{"compound": "RhNiP (100) surface", "space_group": "P4/nmm, tetragonal", "system": "thickness t = 6.9 Å", "method": "DFT (PBEsol)", "density of states within about 0.2 eV of the Fermi level [states/eV per atom]": 0.492}
{"compound": "TaCoCuAl (110) surface", "space_group": "P4mm, tetragonal", "system": "thickness t = 8.0 Å", "method": "DFT (PBEsol)", "density of states within about 0.2 eV of the Fermi level [states/eV per atom]": 0.736}
{"compound": "Mn2Fe3Al3", "space_group": "Immm", "system": "(010) surface, 7.9 Å film", "method": "DFT (PBEsol)", "remark": "doubtful", "surface energy [J/m²]": 2.61}
{"compound": "Sr₂MgBi₂ (100) surface", "space_group": "Cmc2₁, orthorhombic", "system": "thickness t = 7.3 Å", "method": "DFT (PBEsol)", "electron affinity [eV]": 3.66}
{"compound": "In2GaTe3", "space_group": "C2/m", "system": "(100) surface, 19.2 Å film", "method": "DFT (r2SCAN)", "surface energy [J/m²]": 0.23}
{"compound": "MgScNi", "system": "film with its surfaces parallel to the (001) planes, ca. 8 Å thick, in the ordered crystal's own setting, outermost Mg sites occupied by Cd", "method": "DFT (r2SCAN)", "calculated band gap [eV]": 0.00}
{"compound": "MoCu₄ (110) surface", "space_group": "I4/mmm, tetragonal", "system": "thickness t = 3.6 Å", "method": "DFT (PBEsol)", "work function [eV]": 4.65}
{"compound": "K₃ZnF₆", "space_group": "I4/m, tetragonal", "system": "cesium-for-potassium substitution (8-fold site), site fraction 1/9", "method": "PET-MAD-S 1.6 (machine-learned potential)", "substitution energy [eV]": 0.02}